First-principles data

orthorhombic Ta4Mo3Ir (Pmmm), neutral Ta-site vacancy (next to 2 Ir and 6 Mo), supercell size: 32 atoms / r2SCAN+SOC / density of states within about 0.4 eV of the Fermi level: 0.621 states/eV per atom
Mn2FeInN (P4/mmm), neutral In vacancy, 30-atom cell, from the pure elements / TM (remark: doubtful: it includes the strain energy of another functional's geometry) / formation energy: 2.08 eV